1. AgAl4IrY2 (Amm2, #38): r²SCAN real part of the dielectric function at 633 nm -2.4, absorptive part ε2 of the complex permittivity for 633 nm light 22
2. MgCu5Ga7 (Imm2): r²SCAN mean Bader charge on magnesium atoms 1.62 e, mean Bader charge on copper atoms -0.25 e, mean Bader charge on gallium atoms -0.06 e
3. As3Ca3Ga (Cmce, #64): r2SCAN+rVV10 energy spacing of the two uppermost valence bands 0.00 eV
4. CrLa3O6S3W (P6_3/m, #176): r2SCAN shifted to the HSE06 gap refractive index perpendicular to the c axis at 589 nm 2.58, refractive index nc at 589 nm 2.74
5. Bi2Pd2Sr (P2_1/m, #11): r2SCAN+rVV10 palladium 4d occupation number per atom 9.4, EF-referenced center of mass of the occupied Pd 4d partial DOS -3.07 eV, bismuth 6s occupation number per atom 1.8, EF-referenced center of mass of the occupied Bi 6s partial DOS -11.21 eV, bismuth 6p occupation number per atom 3.6, EF-referenced center of mass of the occupied Bi 6p partial DOS -3.07 eV
6. CuIn3Mg3Ni2 (P-62m, #189): r²SCAN EFG Vzz (In) 4.16 ×10²¹ V/m², In-site field-gradient asymmetry parameter 0.82, magnitude of the In quadrupole coupling constant 77.7 MHz, max. NQR freq. (In) 12.2 MHz
7. Au4GaGe3La2 (P-4m2, #115): r²SCAN plasma energy 4.63 eV, rms electron group velocity at EF 6.67 ×10⁵ m/s, ρλ 16.6 ×10⁻¹⁶ Ω m², lowest Drude plasma frequency 3.70 eV, ωp,max 5.03 eV, resistivity scaling figure of merit ρλ for the best axis 14.3 ×10⁻¹⁶ Ω m²
8. CCr2PrSi2 (P4/mmm, #123): r²SCAN volume 14.7 Å³ per atom